Li₅MnF₈ [Cmmm, no. 65]
functional: PBE+U
total magnetic moment per atom: 0.29 μB/atom

Hf2TiSe6 [Immm]
functional: DFT-PBEsol
total magnetic moment per atom: 0.07 μB/atom